Formula & Space group & Case & Theory & Result \\
\hline
CsTa13GaBi4 & P4mm & - & DFT-r2SCAN & K_0 58 GPa \\
orthorhombic RuIr₄Pd₂Hg₂CdGa₆ & #25 & - & DFT-r2SCAN & magnetic moment 0.00 μB/atom \\
orthorhombic Mg₂CdTe₃ (100) surface & #36 & - & r²SCAN+rVV10 & E_surf 0.39 J m⁻² \\
KLiTlMgSbSe4 & R3m & (0001) surface & r²SCAN+rVV10 & E_surf 0.30 J m⁻² \\
Mg2HfTiO6 & R3 & - & r²SCAN+U & magnetic moment 0.00 μB/atom \\
AlB2-type yttrium diboride & - & - & r²SCAN+rVV10 & G-modulus 160 GPa; E 365 GPa \\
monoclinic BaSi₂O₂N₂ (010) surface & #14 & - & DFT-r2SCAN & ionization potential 2.76 eV \\
trigonal SbTe₂ & #156 & - & r²SCAN+D4 & G-modulus 17 GPa; E 42 GPa \\